Simulation summary

fluorinated monoclinic ZrO2(-111), with 18.0 F per nm², reaction Zr(NMe2)2* + 2 F* → Zr vacancy + ZrF2(NMe2)2(g) at a top Zr atom (originally bonded to 6 F; already out on the surface, 6.4 Å from its lattice site), in a rebuilt form of the surface, 1.33 nm² cell by rev-vdW-DF2//r2SCAN+rVV10 (remark: not checked against measurements; includes a rearrangement of the surface; the surface has many rebuilt forms, and lower ones may exist; the surface is metastable, as it has a lower form) => etch product desorption energy 2.49 eV
LaCl3(10-10), reaction La(OiPr)3* → La vacancy + La(OiPr)3(g) at a top La atom (originally bonded to 8 Cl), 1.96 nm² cell by r2SCAN+rVV10 (remark: not checked against measurements) => etch product desorption energy 5.23 eV
fluorinated (111) surface of cubic bixbyite In2O3, 3.4 F atoms/nm², reaction InI3* → In vacancy + InI3(g) at a top In atom (originally bonded to 3 O and 3 F), 1.78 nm² cell by rev-vdW-DF2//r2SCAN+rVV10 (remark: not checked against measurements; a state may be metastable) => etch product desorption energy 4.07 eV
Mo(110) with an adatom, reaction Mo(CO)2* → Mo(CO)2(g) at the added Mo atom (originally bonded to 4 Mo), 1.75 nm² cell by RPBE//r2SCAN+rVV10 (remark: not checked against measurements; a state may be metastable) => etch product desorption energy 5.32 eV
5-coordinated surface site of GaF3 (01-12), reaction Ga(tfac)* + 2 F* → Ga vacancy + GaF2(tfac)(g) (tfac = trifluoroacetylacetonate) at a top Ga atom (originally bonded to 5 F), 2.01 nm² cell by RPBE//r2SCAN+rVV10 (remark: not checked against measurements) => etch product desorption energy 1.29 eV
fluorinated rutile SnO2(110), with 9.3 F per nm², reaction Sn(OiPr)2* + 2 F* → Sn vacancy + SnF2(OiPr)2(g) at a top Sn atom (originally bonded to 5 O and 1 F), 1.29 nm² cell by RPBE//r2SCAN+rVV10 (remark: not checked against measurements; a state may be metastable; sensitive to the slab's thickness) => etch product desorption energy 0.57 eV
MnCl2(10-14), reaction Mn(C2H5)2* → Mn vacancy + Mn(C2H5)2(g) at a top Mn atom (originally bonded to 5 Cl), 1.58 nm² cell by r2SCAN+rVV10 (remark: not checked against measurements; a state may be metastable) => etch product desorption energy 2.09 eV
CaF2(111), reaction CaI2* → Ca vacancy + CaI2(g) at a top Ca atom (originally bonded to 7 F), 1.52 nm² cell by rev-vdW-DF2//r2SCAN+rVV10 (remark: not checked against measurements; a state may be metastable) => etch product desorption energy 5.53 eV